DFT results

Within transition-state theory on ωB97M-V//r2SCAN+rVV10, the etch step (*O)3Si(OH) + HBr(g) → (*O)3SiBr + H2O(g) (HBr replacing OH) on amorphous SiO2 with 4.1 OH per nm² (at a site where one Si atom starts bonded to O at 1.59, O at 1.61, O at 1.64, O at 1.65 Å, 1.45 nm² cell) (remark: r2SCAN+rVV10 missed its lab check on barriers; a lower path may exist; one patch of a glass that a learned potential made; one site of one small amorphous model; the surface is metastable, as it has a lower form) is found to have a log10(rate/s⁻¹) per free site, from the gas at 1 Torr and 25 °C of -14.9, a log10(rate/s⁻¹) per free site, from the gas at 1 Torr and 250 °C of -7.4, a log10(rate/s⁻¹) per free site, from the gas at 1 Torr and 600 °C of -3.3, a base-10 logarithm of the forward rate constant in s⁻¹ at 25 °C, with the adsorbed state as the initial state of -10.1, a base-10 logarithm of the forward rate constant in s⁻¹ at 250 °C, with the adsorbed state as the initial state of -0.2 and a base-10 logarithm of the forward rate constant in s⁻¹ at 600 °C, with the adsorbed state as the initial state of 5.1. The reaction PH3(g) → PH2* + H* (dissociative adsorption) at the two atoms of one dimer (bare Ge and bare Ge) on clean Si(001)-2×1, with its top three layers of Ge (2.36 nm² cell) was studied in transition-state theory on HSE06-D3(BJ)//r2SCAN+rVV10 (remark: r2SCAN+rVV10 missed its lab check on barriers), where its log10(rate/s⁻¹) per free site from the gas at 1 Torr, 400 °C equals 2.8, its log10(rate/s⁻¹) per free site from the gas at 1 Torr, 600 °C equals 2.7, its log10(rate/s⁻¹) per free site from the gas at 1 Torr, 800 °C equals 2.7, its log10(rate/s⁻¹) per free site from the gas at 1 Torr, 1000 °C equals 2.7, its base-10 logarithm of the rate constant (s⁻¹) at 400 °C, with the adsorbed state as the initial state equals 4.9 and its base-10 logarithm of the rate constant (s⁻¹) at 600 °C, with the adsorbed state as the initial state equals 6.6. The ligand transfer Cl* + Al(CH3)3 → CH3* + AlCl(CH3)2, which hands CH3 to a top Hf atom (originally bonded to 4 O and 3 Cl) on chlorinated m-HfO2(-111) with 9.2 Cl/nm² (1.31 nm² supercell) was studied in transition-state theory on r2SCAN+rVV10 (remark: this method missed its lab check on barriers; a lower path may exist; includes the strain of a crowded layer), where its log10(rate/s⁻¹) per free site, from the gas at 1 Torr and 150 °C equals -10.8, its log10(rate/s⁻¹) per free site, from the gas at 1 Torr and 250 °C equals -9.0, its log10(rate/s⁻¹) per free site, from the gas at 1 Torr and 350 °C equals -7.7, its base-10 logarithm of the forward rate constant in s⁻¹ at 150 °C, with the adsorbed state as the initial state equals -5.0, its base-10 logarithm of the forward rate constant in s⁻¹ at 250 °C, with the adsorbed state as the initial state equals -1.9 and its base-10 logarithm of the forward rate constant in s⁻¹ at 350 °C, with the adsorbed state as the initial state equals 0.1. The etch step (*Si)SiCl3 + HF(g) → *SiH + SiCl3F(g) (HF breaking the last Si-Si back bond) on Si(111) whose top-layer Si atoms each carry one H (1.15 nm² supercell) was studied in transition-state theory on rev-vdW-DF2//r2SCAN+rVV10 (remark: r2SCAN+rVV10 missed its lab check on barriers), where its log10(rate/s⁻¹) per free site, from the gas at 1 Torr and 25 °C equals -22.5, its log10(rate/s⁻¹) per free site, from the gas at 1 Torr and 250 °C equals -11.7, its log10(rate/s⁻¹) per free site, from the gas at 1 Torr and 600 °C equals -5.8, its base-10 logarithm of the forward rate constant in s⁻¹ at 25 °C, with the adsorbed state as the initial state equals -16.2 and its base-10 logarithm of the forward rate constant in s⁻¹ at 250 °C, with the adsorbed state as the initial state equals -4.4. The etch step (*N)2(*NH)SiBr + HF(g) → (*N)2(*NH)SiF + HBr(g) (HF replacing Br) on NH2/NH-terminated β-Si3N4(0001) (6.0 NH2/nm², 6.0 NH/nm²) (cell area 1.50 nm²) was studied in transition-state theory on HSE06-D3(BJ)//r2SCAN+rVV10 with a CCSD(T) cluster correction (remark: r2SCAN+rVV10 missed its lab check on barriers), where its log10(r/s⁻¹) for barrier crossing per vacant site from the gas at 1 Torr and 250 °C equals -7.8, its log10(r/s⁻¹) for barrier crossing per vacant site from the gas at 1 Torr and 600 °C equals -3.2, its log10 of the forward rate constant (s⁻¹) at 25 °C, starting from the adsorbed reactant equals -17.0, its log10 of the forward rate constant (s⁻¹) at 250 °C, starting from the adsorbed reactant equals -3.9 and its log10 of the forward rate constant (s⁻¹) at 600 °C, starting from the adsorbed reactant equals 3.1. Within transition-state theory on ωB97M-V//r2SCAN+rVV10, the reaction SiH2(g) + H* → SiH3* (insertion in a surface bond) at a surface C atom on H-covered 4H-SiC(000-1) (0.98 nm² cell) (remark: not checked against measurements; a structure isn't fully relaxed) is found to have a log10(rate/s⁻¹) per free site from the gas at 1 Torr, 1100 °C of 1.4, a log10(rate/s⁻¹) per free site from the gas at 1 Torr, 1350 °C of 1.8 and a log10(rate/s⁻¹) per free site from the gas at 1 Torr, 1600 °C of 2.0. Within transition-state theory on rev-vdW-DF2//r2SCAN+rVV10, the reaction H2O(g) → OH* + H* (dissociative adsorption) at two bonded surface atoms (bare Ge and bare Ge) on otherwise H-terminated Ge(110) (1.36 nm² supercell) (remark: r2SCAN+rVV10 missed its lab check on barriers) is found to have a log10(rate/s⁻¹) per free site from the gas at 1 Torr, 300 °C of -2.7, a log10(rate/s⁻¹) per free site from the gas at 1 Torr, 400 °C of -2.0, a log10(rate/s⁻¹) per free site from the gas at 1 Torr, 500 °C of -1.4, a base-10 logarithm of the rate constant (s⁻¹) at 300 °C, with the adsorbed state as the initial state of 3.3, a base-10 logarithm of the rate constant (s⁻¹) at 400 °C, with the adsorbed state as the initial state of 4.6 and a base-10 logarithm of the rate constant (s⁻¹) at 500 °C, with the adsorbed state as the initial state of 5.6. Within transition-state theory on HSE06-D3(BJ)//r2SCAN+rVV10, the etch step *NH + HF(g) → F (on 1 Ga) + *NH-H (HF splitting its H-F bond; once the site has reacted with 1 HF) on clean GaN(10-10) surface (cell area 0.99 nm²) (remark: not checked against measurements; a higher saddle may lie on the way) is found to have a log10(r/s⁻¹) for barrier crossing per vacant site from the gas at 1 Torr and 600 °C of 3.7, a log10 of the forward rate constant (s⁻¹) at 25 °C, starting from the adsorbed reactant of -2.5, a log10 of the forward rate constant (s⁻¹) at 250 °C, starting from the adsorbed reactant of 4.2 and a log10 of the forward rate constant (s⁻¹) at 600 °C, starting from the adsorbed reactant of 7.8.